At the RPBE//r2SCAN+rVV10 level, the etch step (*O)3Si(OH) + H2O(g) + NH3(g) → (*O)2Si(OH)2 + *OH + NH3(g) (H2O breaking the Si-O back bond, with NH3 as the proton's relay) on α-cristobalite SiO2(101) with 4.9 single silanols per nm² (1.63 nm² cell) (remark: not checked against measurements; a better way to the gas may need less) shows a desorption energy of the gaseous product of 0.25 eV.
According to RPBE//r2SCAN+rVV10, the reaction SiH4(g) + Cl* → H* + SiH3Cl(g) (exchange with a surface group; the two bonds swap partners) at a surface Si atom on Cl-covered Si(001)-2×1 (2.36 nm² cell) (remark: not checked against measurements; includes a rearrangement after desorption) has a desorption energy of the gaseous product of -1.03 eV.